DFT results

Task: estimate the r2SCAN+rVV10 result for an inhibitor layer of hexamethyldisilazane (bound by SiMe3(NHSiMe3) → Si2C6H18N* + ½ H2) on bare Cu(111) (1.48 nm² cell, 0.7 molecules per nm²) (remark: this layer may not form).
Answer: mean carbon-copper bond length to the surface 2.16 angstrom, mean Bader charge of the largest adsorbed fragment of a molecule -0.32 e and shift in the slab cell's dipole moment on inhibitor coverage, relative to the uninhibited surface (positive end towards vacuum counted as positive) 0.77 e Å